{"formula": "O6 Rb2 Ru1 Ta1", "sg": "Imm2, #44", "xc": "r²SCAN+rVV10", "transport spin polarization for the optimal current direction [%]": 0.0, "maximal altermagnetic spin-splitting energy [eV]": 0.00, "average altermagnetic (AM) splitting of opposite-spin bands [eV]": 0.000, "altermagnetic (AM) stabilisation energy ΔE = min(E_non-AM) − min(E_AM) [meV per magnetic atom]": -6.1}